Simulation summary

Ca2Zr2S3O3 (Fmm2) by PBEsol → average volume per atom 17.7 Å3/atom
wurtzite-stannite Cu2CdSiS4 by r²SCAN → photon energy at which the absorption coefficient reaches 10 μm⁻¹ 3.016 eV, reflectance at 589 nm 23.30 %, index of refraction at 589 nm 2.863, imaginary part of the refractive index at 589 nm 0.091, index of refraction at 193 nm 2.162, imaginary part of the refractive index at 193 nm 1.493
Li2SiO3 (Cmc21), +1.2% uniaxial strain along [010] by PBEsol → d_max from O to its first coordination shell 1.695 Å, mean strain normal to the load axis -0.287 %
indium(III) oxide (Cmc2_1), biaxially strained by -1.5% in the (001) plane by evGW0@r2SCAN → computed lowest direct band-gap energy E_dir 2.979 eV [lab value: In2O3 (Ia-3): optical gap = 3.75 eV (undoped)]
Hf2VS2Se4 (Cm), +2% equibiaxial strain in (001), other strain components zero by HSE06+D3(BJ) → largest single-site spin moment (m_max) 1.244 Bohr magnetons
cotunnite hafnia by LDA → computed energy gap 3.36 eV [lab value: HfO2 (phase not stated): band gap = 5.8 eV]
KLiInAs (R3m) by LDA → electron effective mass m* 0.13 mₑ
CoMoSe4 (P2/c) by PET-OMat-S (machine-learned potential) → B_0 98 GPa
Cs3TaS4 (I-42m) by LDA → heat of formation -1.39 eV/atom
YAuSTe (R-3m), on the lattice of LaAuSTe by vdW-DF-cx → DOS within ~0.2 eV of E_F 0.022 states/eV per atom
WAu3 (Pmmn) by r²SCAN → B_0 199 GPa
CsKLiSb (P21/m), on the lattice of CsRbLiSb by PBEsol → B_0 11 GPa
Fe3CuO (Pm-3m) by PET-OMat-S (machine-learned potential) → shear modulus (VRH average) 21.32 GPa, Hill-averaged Young's modulus 59.04 GPa, stiffness matrix element C11 109.3 GPa, stiffness matrix element C12 73.05 GPa, stiffness matrix element C44 23.77 GPa, Poisson's ratio from the Hill-averaged bulk and shear moduli 0.384
E-phase TiNiSi, uniaxial [100] strain of -2% by PBEsol → DOS within ~0.4 eV of E_F 0.540 states/eV per atom, energy relative to the unstrained structure 4.066 meV per atom, σ_uniaxial (tensile > 0) -4.899 GPa
U2N3I3 (Pm) by r2SCAN+rVV10 → largest single-site spin moment (m_max) 0.214 Bohr magnetons
PtFe5 (C2/m), no spin by HSE06 → average volume per atom 11.0 Å3/atom